DFT results

| compound | space group | theory | average volume per atom [A^3/atom] |
|---|---|---|---|
| GdAg8Hg15ZnB7Se32 | P1 | r2SCAN+rVV10 | 23.8 |